Calculated properties

- TaVSn₄S₂Se₁₀, ultrathin sheet: GGA-PBE E_f -0.5 eV/atom